{"compound": "InGaZnO4 (amorphous, low density, 5.24 g/cm³)", "system": "Ga atom (bonded to 4 O at 1.77 to 1.93 Å), defect-free, melt-quenched sample 1", "method": "DFT (r2SCAN)", "remark": "such values missed their lab check; a learned potential made the glass; the sign means little, as η is near 1", "quadrupole coupling C_Q of ⁷¹Ga [MHz]": 22.2, "field-gradient asymmetry η": 0.91}
{"compound": "amorphous SiO2 with 4.1 OH per nm²", "system": "reaction O-H* + Hf(OiPr)4 → O-Hf(OiPr)3* + iPrOH (Hf(OiPr)4 = tetraisopropoxohafnium) at a full inhibitor layer of bis(dimethylamino)dimethylsilane (bound by SiMe2(NMe2)2 + H* → SiC4H12N* + C2H7N; 2.1 per nm²), 1.45 nm² cell", "method": "ωB97M-V//r²SCAN+rVV10", "remark": "not checked against measurements; one patch of a glass that a learned potential made; the separated products may be too high; the slab has a lower form", "reaction energy (from the separated reactants to the separated products) [eV]": -0.52}